Computed values

- Ag2RuCO2F6 (P-1): HSEsol (remark: the magnetic order is undecided) magnetization M 0.00 μB per atom
- (10-11)-oriented Pd3NiSr2 surface (R-3m), spin-paired calculation: r²SCAN surface energy γ 0.97 J/m²
- HfZn2O4 (P4_122): r²SCAN density 7.56 g cm⁻³, cohesive energy of the solid 5.44 eV atom⁻¹
- ScGeNbO6 (Pnc2): r²SCAN theoretical direct band gap 3.18 eV